r2SCAN+rVV10 predicts that BaBi₂CaMg [Cmc2₁, No. 36] has a pressure coefficient of the band gap dE_g/dP of -84.7 meV/GPa, a calculated volume deformation potential of the band gap aV of 2.83 eV, a calculated aV (lowest direct gap) of 2.49 eV and a bulk modulus of elasticity of 33.4 GPa.
r2SCAN predicts that AuCaF₆ [P-1, No. 2] has a pressure coefficient of the band gap dE_g/dP of 7.0 meV/GPa, a calculated volume deformation potential of the band gap aV of -0.26 eV, a calculated aV (lowest direct gap) of -0.23 eV, a d(log moment)/d(log volume) of -0.09 and a bulk modulus of elasticity of 36.7 GPa.
r2SCAN gives Mg5CdS6 [C2/m] a pressure coefficient of the band gap dE_g/dP of 18.4 meV/GPa, a calculated volume deformation potential of the band gap aV of -1.47 eV, a calculated aV (lowest direct gap) of -1.48 eV and a bulk modulus of elasticity of 80.1 GPa.
r2SCAN+rVV10 predicts that C₈H₁₂MnN₂O₄S [Pmc2₁, No. 26] has a pressure coefficient of the band gap dE_g/dP of -159 meV/GPa, a calculated volume deformation potential of the band gap aV of 4.39 eV, a d(log moment)/d(log volume) of 0.01 and a bulk modulus of elasticity of 27.6 GPa.